Computed values

Y3CrAl3Sn2 (P-62m, hexagonal) was studied in r²SCAN, where its nearest neighbours (Cr–Al) equals 2.74 Å, its nearest neighbours (Al–Sn) equals 2.89 Å and its nearest neighbours (Y–Cr) equals 2.90 Å.
TiTaMn2Ir2Al2 (P-4m2, tetragonal) was studied in r²SCAN, where its nearest neighbours (Ir–Al) equals 2.60 Å, its nearest neighbours (Ti–Ir) equals 2.60 Å, its nearest neighbours (Mn–Al) equals 2.61 Å, its nearest neighbours (Ti–Mn) equals 2.61 Å and its nearest neighbours (Ta–Mn) equals 2.62 Å.
Within r2SCAN+U, CsFeMoF6 (Imma, orthorhombic) is found to have a nearest neighbours (Fe–F) of 1.99 Å, a nearest neighbours (Mo–F) of 2.05 Å and a nearest neighbours (Cs–F) of 3.17 Å.
Within r²SCAN, FeIrPd (P4/nmm, tetragonal) is found to have a nearest neighbours (Fe–Ir) of 2.59 Å and a nearest neighbours (Fe–Pd) of 2.64 Å.
Ca5Ga2Sb (I4/mcm) was studied in r²SCAN, where its nearest neighbours (Ga–Ga) equals 2.57 Å, its nearest neighbours (Ca–Ga) equals 3.10 Å and its nearest neighbours (Ca–Sb) equals 3.39 Å.
In5Ga2Sn2 (C2/m, monoclinic) was studied in r²SCAN, where its nearest neighbours (In–Ga) equals 2.76 Å, its nearest neighbours (Ga–Sn) equals 2.96 Å and its nearest neighbours (In–In) equals 3.22 Å.
Ag5Au6In (Immm, orthorhombic) was studied in r²SCAN, where its nearest neighbours (Ag–Au) equals 2.88 Å, its nearest neighbours (Ag–Ag) equals 2.90 Å and its nearest neighbours (Au–In) equals 2.91 Å.
Within r2SCAN+rVV10, Rb2LiAmBr6 (Fm-3m, cubic) is found to have a nearest neighbours (Li–Br) of 2.66 Å, a nearest neighbours (Am–Br) of 2.82 Å and a nearest neighbours (Rb–Br) of 3.88 Å.
Sr2PdPtSn4 (Amm2, orthorhombic) was studied in r²SCAN, where its nearest neighbours (Pt–Sn) equals 2.77 Å, its nearest neighbours (Pd–Sn) equals 2.78 Å, its nearest neighbours (Sr–Pd) equals 3.25 Å and its nearest neighbours (Sr–Pt) equals 3.25 Å.
VCrMnIr (F-43m, cubic) was studied in r²SCAN, where its nearest neighbours (Cr–Mn) equals 2.61 Å, its nearest neighbours (V–Cr) equals 2.61 Å and its nearest neighbours (V–Ir) equals 2.61 Å.
Within r2SCAN+rVV10, Ba2ZnPN (P21/m) is found to have a nearest neighbours (Zn–N) of 1.92 Å, a nearest neighbours (Zn–P) of 2.40 Å and a nearest neighbours (Ba–N) of 2.63 Å.
Within r2SCAN+rVV10, CsYScI6 (C2, monoclinic) is found to have a nearest neighbours (Sc–I) of 2.93 Å, a nearest neighbours (Y–I) of 3.00 Å and a nearest neighbours (Cs–I) of 3.75 Å.